DFT results

compound	space group	system	functional	result	measured
SnF3	Fm-3m	-	DFT (r2SCAN)	total (electronic + ionic) dielectric constant 8.9	-
In2C	P63/mmc	-	r2SCAN+SOC	cell volume per atom 18.9 Å³ per atom	-
SrMg2PtCd	I4mm	-	vdW-DF3-opt2	electronic DOS in a window of about ±0.2 eV centered on the Fermi energy 0.507 states/eV per atom	-
NaPtAgGe2	I-4m2	-	hybrid DFT (HSE06)	calculated electronic band gap 0.00 eV	-
cubic Mg2Ge	-	-	PET-OMAD-S (machine-learned potential)	polycrystalline longitudinal sound velocity 5.526 km s⁻¹; transverse sound velocity vt of the polycrystalline aggregate 3.358 km s⁻¹; ΘD (elastic) 397.6 K	Debye temperature = 363 K
LiZrRuP	F-43m	-	SevenNet-0+D3(BJ) (machine-learned potential)	C11 156.5 GPa; C12 157.9 GPa; C44 -50.65 GPa	-
W2MoS5Te	Cm	-	r2SCAN+D3(BJ)	lattice parameter a 15.96 Å; b-axis lattice constant 3.233 Å; lattice constant c 7.518 Å; crystallographic density Dx 7.096 g/cc; mean NN distance 2.433 Å; ∠(a, c) of the conventional cell 114.9 degrees	-
kesterite Cu2ZnGeS4	-	-1.5% biaxial strain in the (110) plane	rev-vdW-DF2	strain energy 3.816 meV/atom; direction-averaged in-plane stress σip (positive for tension) -2.070 GPa	-
CdHg4Se3Te2	Imm2	+1.6% biaxial strain in the (001) plane	hybrid DFT (HSE06)	cell volume per atom 32.0 Å³ per atom	-
TiNb2	I4/mmm	-	hybrid DFT (HSE06)	enthalpy of formation 0.09 eV/atom	-
HfTiSi	I4/mmm	-	MACE-MPA-0 (machine-learned potential)	cell volume per atom 17.2 Å³ per atom	-
Y2CoRu3P4	C222	-	DFT (r2SCAN)	wavenumber of the lowest-lying optical phonon at the Brillouin zone centre (negative if imaginary) 107.0 cm⁻¹	-
CoGe2	P-62m	-	DFT (r2SCAN)	magnetization M 0.23 μ_B/atom	-
Rb2SrSnTe4	I-42m	-	PET-MAD-S 1.6 (machine-learned potential)	shear modulus (VRH average) 5.82 GPa; Young's modulus E in the Hill approximation 15.58 GPa; C11 29.78 GPa; C12 5.17 GPa; C13 9.46 GPa; C33 40.43 GPa	-
Ba2Sr3Pd	C2/m	-	hybrid DFT (HSE06)	electronic DOS in a window of about ±0.4 eV centered on the Fermi energy 0.837 states/eV per atom	-
Co2PdSn4	R-3m	+2.25% biaxial strain in the (0001) plane	DFT (PBEsol)	electronic DOS in a window of about ±0.2 eV centered on the Fermi energy 0.668 states/eV per atom; strain energy 10.51 meV/atom; direction-averaged in-plane stress σip (positive for tension) 3.871 GPa	-